DFT-PBEsol predicts that the Bi2SbTe (11-20) surface in R-3m, no. 166 (13.8 Å thick film) (remark: doubtful) has a density of states within about 0.2 eV of the Fermi level of 0.296 states/eV per atom.